- aluminum nitride AlN, Pd at the Al position (PdAl): DD-RSH-CAM PL FWHM (300 K, electron capture, initial charge 0) 0.57 eV